InGaAsSb (R3m, rhombohedral), (112̄0) surface, 8.5 Å film by DFT-LDA → ionisation energy 4.94 eV
BiSb₃Se₃Te₃, neutral Se(Te) (site 3 of 3) in a sheet, 20-atom cell by DFT (PBE) (remark: doubtful) → ionisation energy 5.19 eV